Calculated properties

compound & system & functional & remark & result \\
\hline
F/α-cristobalite SiO$_2$(101) at a coverage of 4.9 nm⁻² & etch step (*O)3SiF + H2O(g) → (*O)2SiF(OH) + *OH (H2O breaking the Si-O back bond), computational cell spanning 1.63 nm² in the surface plane & HSE06-D3(BJ)//r2SCAN+rVV10 & not checked against measurements & adsorption energy before reaction (negative if bound) -0.26 eV; reaction energy (from the separated reactants to the product) 0.43 eV; reaction energy (from the separated reactants to the product, at the best site found) -0.05 eV \\
otherwise H-terminated Si(110) & reaction NH3(g) → NH2* + H* (dissociative adsorption) at two top atoms that surface each other across a trough (bare Si and bare Si), cell cross-section 1.25 nm² parallel to the surface & rev-vdW-DF2//r2SCAN+rVV10 & not checked against measurements & adsorption energy before reaction (negative if bound) -1.67 eV; reaction energy (from the separated reactants to the product) -2.45 eV \\
otherwise H-covered Si(001)-2×1 & reaction SiH3Cl(g) → SiH2Cl* + H* (dissociative adsorption) at the two atoms of one dimer (bare Ge and bare Ge), 2.36 nm² cell & rev-vdW-DF2//r2SCAN+rVV10 & not checked against measurements & adsorption energy before reaction (negative if bound) -0.33 eV; reaction energy (from the separated reactants to the product) -1.56 eV \\
hydroxylated monoclinic HfO2(-111), with 2.3 terminal OH and 2.3 bridging OH per nm² & reaction O-H* + Si(nPr)(OMe)3 → O-Si(nPr)(OMe)2* + MeOH (first ligand exchange), 1.31 nm² cell & rev-vdW-DF2//r2SCAN+rVV10 & not checked against measurements & adsorption energy before reaction (negative if bound) -1.75 eV; reaction energy (from the separated reactants to the separated products) -1.28 eV; reaction energy (from the separated reactants to the separated products, at the best site found) -1.62 eV; reaction energy (from the separated reactants to the adsorbed products, before desorption) -2.33 eV; desorption energy of the gaseous product 1.04 eV \\
Ge(100)-(2×1) with one OH and one H per dimer, all OH on the same side of the dimer row & reaction O-H* + Ti(OiPr)4 → O-Ti(OiPr)3* + iPrOH (first ligand exchange), cell cross-section 1.28 nm² parallel to the surface & RPBE//r2SCAN+rVV10 & not checked against measurements & adsorption energy before reaction (negative if bound) 0.45 eV; reaction energy (from the separated reactants to the separated products) 0.00 eV; reaction energy (from the separated reactants to the separated products, at the best site found) 0.10 eV; reaction energy (from the separated reactants to the adsorbed products, before desorption) 0.69 eV; desorption energy of the gaseous product -0.69 eV \\